Simulation summary

1. amorphous-phase InGaZnO4, O atom (neighbours Zn at 2.04 Å (which has 4 O), In at 2.08 Å (5 O), Zn at 2.09 Å (4 O), In at 2.11 Å (5 O); 2.75 Å from the defect) at an O vacancy (charge 0; the missing O was bonded to 2 In and 1 Zn; nearest metals Zn at 1.7 Å, In at 1.8 Å, In at 2.2 Å, Zn at 2.7 Å and Zn at 3.1 Å), broadening = 1 eV, energy calibrated to expt. ZnO peak: LAK with a full core hole on r2SCAN geometries (remark: not checked against measurements; a learned potential made the glass) σ_peak (O K-edge absorption, 1st of 3 peaks) 0.56 Mb, oxygen K-edge photoabsorption cross section at peak 2 of 3 0.99 Mb, maximum cross-section of the 3rd of 3 peaks in the O K-edge absorption spectrum 0.79 Mb
2. gas-phase reaction BiH2(iBu) → BiH3 + Me2C=CH2: r2SCAN-D4//PBE0-D3(BJ) (remark: not checked against measurements; a lower saddle may have been missed) one-step enthalpic barrier at 298 K 190.2 kJ/mol
3. non-crystalline In-Zn oxide of metal composition In:Zn = 1:3, O atom (neighbours Zn at 2.02 Å (which has 4 O), Zn at 2.04 Å (4 O), In at 2.13 Å (5 O), In at 2.57 Å (6 O), In at 2.62 Å (5 O); 1.77 Å from the defect) at an O vacancy (charge +2; the missing O was bonded to 3 In and 1 Zn; nearest metals In at 2.0 Å, In at 2.2 Å, In at 2.6 Å, Zn at 2.8 Å and Zn at 2.9 Å), broadening = 1 eV, energy calibrated to expt. ZnO peak: LAK with a full core hole on r2SCAN geometries (remark: such values missed their lab check; a learned potential made the glass; includes a lasting rearrangement of the glass) O K-edge absorption onset at a cross section of 0.25 Mb 531.02 eV, center of gravity of the O K-edge absorption from 528 to 548 eV 538.39 eV, E_peak (O K-edge XAS, peak 1 of 3) 532.5 eV, energy of the 2nd of 3 maxima in the oxygen K-edge X-ray absorption spectrum 537.4 eV, position of the 3rd of 3 oxygen K-edge X-ray absorption peaks 547.2 eV
4. L12 NbRu3 (space group Pm-3m), cell and coordinates from the r²SCAN meta-GGA: LAK Sharvin conductance per unit area through the (001) plane 1.51 ×10¹⁵ S/m², Sharvin conductance per unit area through the (110) plane 1.50 ×10¹⁵ S/m², Sharvin conductance per unit area through the (111) plane 1.53 ×10¹⁵ S/m²
5. mono-F-terminated Si(100)-(2×1) (one F bonded to each dimer atom), etch step (*Si)SiF3 → *SiF + SiF2(g) (SiF2 leaving; once the site has reacted with 2 F2), lateral cell area of 1.18 nm²: transition-state theory on HSE06-D3(BJ)//r2SCAN+rVV10 (remark: r2SCAN+rVV10 missed its lab check on barriers; the products lie above the transition state) log10 of the rate constant for crossing the barrier (in s⁻¹) at 25 °C -24.1, log10 of the rate constant for crossing the barrier (in s⁻¹) at 250 °C -8.1, log10 of the rate constant for crossing the barrier (in s⁻¹) at 600 °C 0.4
6. clean AlN(000-1)-2×2 with Al adatoms, reaction Ga(C2H5)3(g) → Ga(C2H5)2* + C2H5* (dissociative adsorption; Ga(C2H5)2 goes to the N rest atom and C2H5 to the Al adatom) at an adatom and the nearest rest atom (bare Al and bare N), 1.00 nm² cell: rev-vdW-DF2//r2SCAN+rVV10 (remark: not checked against measurements) adsorption energy before reaction (negative if bound) -2.52 eV, reaction energy relative to the separated reactants -3.50 eV
7. the aqueous reaction NH3 + Si(OH)3(OAl(OH)2(H2O)) → Si(OH)4 + Al(OH)2(NH2)(H2O), undissociated molecules at 1 mol/L in pure water, no explicit solvent: ωB97M-V/SMD//B3LYP-D4 (remark: checked against only a few measurements) change in Gibbs energy on reaction at 25 °C -9.0 kJ/mol, electronic energy of reaction 0.2 kJ/mol
8. aqueous Ga-O scission with H3PO4 as the etching species (Ga(OH)2(H2O)-OGa(OH)2(H2O) cluster for Ga2O3), with 3 extra explicit water molecules and 1 M etchant, route where the new group first attaches to the metal: ωB97M-V/C-PCM//B3LYP-D4 (remark: this method missed its lab check; includes the metal's uptake of water; the metal may hold too few waters; forms with a further bridge, which can be much lower, were left out) free energy of the pre-reaction complex with respect to the isolated reactants at 25 °C -4.2 kJ/mol, G(TS1) − G(separated reactants) for Ga–O formation at 25 °C 2.6 kJ/mol, Gibbs free energy change from the separated reactants to the bond-intact intermediate bearing a new non-water ligand on the metal center at 25 °C -55.0 kJ/mol, free energy of the second transition state (Ga–O bond breaking) relative to the isolated reactants at 25 °C -10.2 kJ/mol, Gibbs free energy of the product complex relative to the separated reactants at 25 °C -30.8 kJ/mol